Calculations on Mg3ZnO4 in Cmmm with r²SCAN yield a longest center-to-vertex distance in the Mg coordination polyhedron of 2.109 Å.